Computed values

| Formula | Space group | System | Functional | Remark | Result | experiment |
|---|---|---|---|---|---|---|
| chalcopyrite CuGaSe$_2$ | - | - | vdW-DF3-opt2 | doubtful: it includes the strain energy of another functional's geometry | energy of formation -0.44 eV/atom | formation enthalpy = -0.8203 eV/atom |
| rhombohedral KNbO$_3$ | R3m | uniaxial [1$\bar{1}$00] strain of +1.5%, laterally clamped | HSE06 | - | theoretical smallest direct gap 4.729 eV | - |
| AgCu$_4$Ti | F$\bar{4}$3m | sheared by +1.5% between the [001] and [110] axes | PBEsol | - | lowest optical phonon at the zone centre (negative if imaginary) 94.08 cm⁻¹ | - |
| LuO$_4$Ta | I$\bar{4}$m2 | - | LDA | without LO-TO splitting | top optical phonon 717 cm-1 | - |
| As$_4$B$_2$In$_3$N | R3m | - | HISS | - | density of states within about 0.2 eV of the Fermi level 0.049 states/eV per atom | - |
| P$_4$Se$_3$Ta$_4$Te | C2 | - | PET-MAD-S 1.6 (machine-learned potential) | - | shear modulus (Hill average) 73.27 GPa; Young's modulus (Hill average) 179.4 GPa; highest zone-centre vibration of the computed cell 354.2 cm⁻¹; energy of mixing from TaPSe and TaPTe in the Immm structure 14.85 meV/atom; Poisson's ratio (Hill average) 0.224; longitudinal speed of sound in a polycrystal 4.691 km/s | - |
| Cl$_4$MoOTl | C2 | (100) in-plane biaxial strain of +1.5% | rVV10 | - | largest spin moment on one atom 0.455 μB; energy relative to the unstrained cell 1.366 meV/atom; mean in-plane stress, positive in tension 0.586 GPa | - |
| CaSeTe$_3$Zn$_3$ | R3m | - | PBEsol | - | mean electron mass 0.11 m_e | - |
| Li3H3I2ClBr3 | Cm | - | LDA | - | volume 21.6 Å³/atom | - |
| Ag2FePbS4 | Fmm2 | - | PBEsol | - | volume 22.4 Å³/atom | - |
| Cu$_5$Fe$_4$ | I4/mmm | - | PBEsol | - | net moment 1.12 μB/atom | - |
| Ga$_3$LaSc$_2$ | P4/mmm | - | vdW-DF-cx | - | density of states within about 0.2 eV of the Fermi level 0.501 states/eV per atom | - |
| BaO$_8$Sb$_2$Sn | P$\bar{3}$m1 | - | SevenNet-0 (machine-learned potential) | - | elastic constant C44 8.01 GPa; Poisson's ratio (Hill average) 0.357; longitudinal speed of sound in a polycrystal 4.104 km/s; transverse speed of sound in a polycrystal 1.934 km/s; elastic Debye temperature 244.0 K | - |
| AgTe2S | Cm | - | optB88-vdW | doubtful: it includes the strain energy of another functional's geometry | energy of formation 0.03 eV/atom | - |
| HgSc2Se4 | P-42m | at the lattice parameters of HgGa2Se4 | revTPSS | - | theoretical smallest direct gap 1.031 eV | - |
| O$_6$SSb$_2$ | C2/c | - | r2SCAN | doubtful: two programs disagree under PBEsol | lattice constant b 4.717 Å; lattice constant c 8.862 Å | - |
| ScZrRuRh | F-43m | - | LDA | - | bulk modulus 187 GPa | - |
| BaAgSeF | P4/nmm | +3% uniaxial strain along [100] | HSE06 | - | lowest optical phonon at the zone centre (negative if imaginary) 45.69 cm⁻¹ | - |
| ordered Ga$_{0.5}$Al$_{0.5}$N | I$\bar{4}$2d | - | PET-OMat-S (machine-learned potential) | - | energy of formation -0.98 eV/atom | - |
| Li2ClI | I-42d | -3% biaxial strain in the (001) plane | r2SCAN | - | strain normal to the (001) plane 3.704 % | - |
| Ru$_2$WZn | Fm$\bar{3}$m | at p = 2.5 GPa | PBEsol | - | lowest optical phonon at the zone centre (negative if imaginary) 141.5 cm⁻¹ | - |
| Ag$_2$Ti | P4/nmm | - | vdW-DF-C09 | - | volume 16.6 Å³/atom | - |
| AgAlSeTe | I2$_1$2$_1$2$_1$ | - | r2SCAN | - | density 5.136 g/cm³; mean distance to the nearest neighbour 2.539 Å; lattice constant a 6.112 Å; lattice constant b 6.310 Å; lattice constant c 11.45 Å; mean distance from the Al site to its 4 nearest neighbours 2.514 Å | - |
| scheelite-type BaMoO4 | I41/a | +1.6% uniaxial strain along [100] | PBEsol+U | - | theoretical band gap 4.29 eV | unstrained BaMoO4 (scheelite, I41/a): optical gap = 4.3 eV (powder, solid-state synthesis at 900 C, crystallite size 154 nm, UV-Vis absorption) |